KLiNb2O6 (R3), -3% (0001) biaxial strain, out-of-plane dimension fixed | GGA-PBE | mean nearest-neighbor separation: 1.960 Å | minimum first-shell coordination distance d_min of K: 2.651 Å | longest K–X distance (X = first-shell neighbor): 2.780 Å
InGaBN3 (Cm), on the lattice of InAlBN3 | GGA-PBEsol | mean nearest-neighbor separation: 1.726 Å | mean Ga-site bond distance (CN = 4): 1.920 Å
Sr2PbHfO6 (P4/mmm) | GGA-PBEsol (remark: doubtful) | mean nearest-neighbor separation: 2.230 Å
CoNiAs2 (P-3m1), [11-20] axis strained by -2.4%, remaining dimensions unchanged | GGA-PBE | mean nearest-neighbor separation: 2.397 Å | minimum first-shell coordination distance d_min of Ni: 2.432 Å | longest Ni–X distance (X = first-shell neighbor): 2.508 Å
Mn3PtO (P-4m2), +1.6% uniaxial strain along [110], other dimensions held | r²SCAN | mean nearest-neighbor separation: 2.195 Å | minimum first-shell coordination distance d_min of Mn: 2.013 Å | longest Mn–X distance (X = first-shell neighbor): 2.115 Å
NaLi7O4 (P-43m), +1.5% shear strain between [110] and [001] | GGA-PBE | mean nearest-neighbor separation: 2.029 Å | minimum first-shell coordination distance d_min of Na: 2.164 Å | longest Na–X distance (X = first-shell neighbor): 2.392 Å
GaAlP2 (R3m), -2.25% (11-20) biaxial strain, out-of-plane dimension fixed | GGA-PBEsol | mean nearest-neighbor separation: 2.321 Å | minimum first-shell coordination distance d_min of Ga: 2.320 Å | longest Ga–X distance (X = first-shell neighbor): 2.333 Å
MgCdZnO3 (Imm2), [100] axis strained by +3%, remaining dimensions unchanged | GGA-PBE | mean nearest-neighbor separation: 2.058 Å | minimum first-shell coordination distance d_min of O: 2.012 Å | longest O–X distance (X = first-shell neighbor): 2.241 Å
rutile FeF2, +2% (001) biaxial strain | r²SCAN (remark: doubtful) | mean nearest-neighbor separation: 1.994 Å
nisbite (NiSb2), +2.4% (001) biaxial strain, out-of-plane dimension fixed | GGA-PBE | mean nearest-neighbor separation: 2.616 Å | minimum first-shell coordination distance d_min of Ni: 2.616 Å | longest Ni–X distance (X = first-shell neighbor): 2.629 Å
Sn2GeTe3S2Se (P3m1), with the lattice vectors of Sn2PtTe3S2Se | PBE+D3(BJ) | mean nearest-neighbor separation: 2.764 Å | mean Ge-site bond distance (CN = 6): 2.712 Å
YBa2Cu3O7 (Pmmm), +1% (001) biaxial strain, out-of-plane dimension fixed | r²SCAN | mean nearest-neighbor separation: 2.088 Å | minimum first-shell coordination distance d_min of O: 1.852 Å | longest O–X distance (X = first-shell neighbor): 1.974 Å
Sn3Ge5 (Pm), +1.5% shear strain between [100] and [010] | GGA-PBEsol | mean nearest-neighbor separation: 2.564 Å | minimum first-shell coordination distance d_min of Sn: 2.604 Å | longest Sn–X distance (X = first-shell neighbor): 2.771 Å
cubic BaTiO3 (Pm-3m), [110] axis strained by +1%, remaining dimensions unchanged | GGA-PBEsol | mean nearest-neighbor separation: 2.158 Å | minimum first-shell coordination distance d_min of O: 1.989 Å | longest O–X distance (X = first-shell neighbor): 1.999 Å
Cu3Ag3Sn2 (P4mm), -4.5% (001) biaxial strain, out-of-plane dimension fixed | r²SCAN | mean nearest-neighbor separation: 2.661 Å | minimum first-shell coordination distance d_min of Sn: 2.708 Å | longest Sn–X distance (X = first-shell neighbor): 3.553 Å
ScLaSi2O7 (C2), with the lattice vectors of ScInSi2O7 | GGA-PBEsol | mean nearest-neighbor separation: 1.710 Å | mean La-site bond distance (CN = 6): 2.352 Å
Rb2MnSe2 (Ibam), +2.4% (100) biaxial strain, out-of-plane dimension fixed | GGA-PBE | mean nearest-neighbor separation: 3.002 Å | minimum first-shell coordination distance d_min of Mn: 2.593 Å | longest Mn–X distance (X = first-shell neighbor): 2.593 Å
Ga5AlN6 (P3m1), +2.4% (0001) biaxial strain, out-of-plane dimension fixed | GGA-PBEsol | mean nearest-neighbor separation: 1.962 Å | minimum first-shell coordination distance d_min of N: 1.912 Å | longest N–X distance (X = first-shell neighbor): 1.978 Å
Si2GeO6 (C2), +2.4% (001) biaxial strain, out-of-plane dimension fixed | r²SCAN | mean nearest-neighbor separation: 1.632 Å | minimum first-shell coordination distance d_min of Ge: 1.737 Å | longest Ge–X distance (X = first-shell neighbor): 1.739 Å
FePt2Ni (P2/m), with the lattice vectors of FeCo2Ni | GGA-PBEsol | mean nearest-neighbor separation: 2.460 Å | mean Pt-site bond distance (CN = 12): 2.464 Å
SbTaC2, 2D sheet | GGA-PBEsol | mean nearest-neighbor separation: 2.086 Å | thickness t measured between outermost atomic centres: 3.655 Å | cell length a: 3.378 Å | mean Ta-site bond distance (CN = 4): 2.040 Å
Zn3S4 (Fd-3m), with the lattice vectors of Co3S4 | GGA-PBE | mean nearest-neighbor separation: 2.150 Å | d_avg (Zn site to first-shell neighbours): 2.229 Å
BaCd2P2 (P-3m1), +1% biaxial strain in the (11-20) plane, other dimensions held | GGA-PBE | mean nearest-neighbor separation: 2.815 Å | minimum first-shell coordination distance d_min of Ba: 3.288 Å | longest Ba–X distance (X = first-shell neighbor): 3.302 Å
Ti3Nb2N5 (R-3m), -3.6% (10-10) biaxial strain, out-of-plane dimension fixed | GGA-PBE | mean nearest-neighbor separation: 2.084 Å | minimum first-shell coordination distance d_min of Nb: 2.140 Å | longest Nb–X distance (X = first-shell neighbor): 2.171 Å
In2GaScN4 (I-4), on the lattice of In2GaAlN4 | GGA-PBEsol | mean nearest-neighbor separation: 1.974 Å | mean Sc-site bond distance (CN = 4): 2.032 Å
InAlAsP (Pmm2), [100] axis strained by +2%, remaining dimensions unchanged | GGA-PBE | mean nearest-neighbor separation: 2.495 Å | minimum first-shell coordination distance d_min of As: 2.494 Å | longest As–X distance (X = first-shell neighbor): 2.655 Å
ZrTe2 (P-3m1), with the lattice vectors of RhTe2 | PBE+D3(BJ) | mean nearest-neighbor separation: 2.750 Å | mean Zr-site bond distance (CN = 6): 2.750 Å
InAlAsSb (Pmm2), on the lattice of GaAlAsSb | GGA-PBEsol | mean nearest-neighbor separation: 2.497 Å | mean In-site bond distance (CN = 4): 2.629 Å
SrSnO3 (P4/mmm), with the lattice vectors of SrRuO3 | GGA-PBE | mean nearest-neighbor separation: 2.142 Å | mean Sn-site bond distance (CN = 6): 1.984 Å
Ba2ScNbO6 (Pmm2), +2.4% (010) biaxial strain, out-of-plane dimension fixed | GGA-PBEsol | mean nearest-neighbor separation: 2.155 Å | longest O–X distance (X = first-shell neighbor): 2.196 Å
AlBiO3 (R-3), with the lattice vectors of TiBiO3 | PBE+D3(BJ) | mean nearest-neighbor separation: 2.019 Å | mean Al-site bond distance (CN = 6): 1.985 Å
AlVAs2I2 (Amm2), [100] axis strained by +3%, remaining dimensions unchanged | PBE+D3(BJ) | mean nearest-neighbor separation: 2.678 Å | minimum first-shell coordination distance d_min of Al: 2.547 Å | longest Al–X distance (X = first-shell neighbor): 2.550 Å